DFT results

1. SrPtSi₃ (I4mm, tetragonal): r²SCAN+rVV10 atomic volume 18.3 Å³/atom